With rev-vdW-DF2, we obtain for I_ad on the Si-terminated NbSi2(10-12) slab already bearing 7.8 CH3 adsorbates per nm² (cell cross-section 1.53 nm^2) (remark: the surface itself rearranges; may include a further rebuilding of the surface) a shortest interfacial I–Nb bond, adsorbate I to surface Nb of 2.83 Å.